| Formula | Case | Functional | Remark | Ga 1s binding energy shift in the initial-state approximation, relative to the Ga mean in the pristine film [eV] | Ga 1s binding energy shift without final-state effects, relative to the same atom in the absence of the defect [eV] |
|---|---|---|---|---|---|
| amorphous InGaZnO4 | Ga atom (bonded to 5 O; 2.51 Å from the defect) at interstitial H (charge -1; as a hydroxyl; nearest metals Ga at 2.5 Å, Ga at 2.5 Å, Zn at 2.6 Å, Zn at 3.0 Å and In at 3.3 Å) | DFT (r2SCAN) | not checked against measurements; a learned potential made the glass; it may ionize in a larger cell; metals trap two of the electrons, and in HSE06 such forms are almost never as stable as charge +1; includes a lasting rearrangement of the glass; without the cell's charged background, about 0.2 eV higher per unit of positive charge; with the core hole its sign may differ | -0.13 | -0.05 |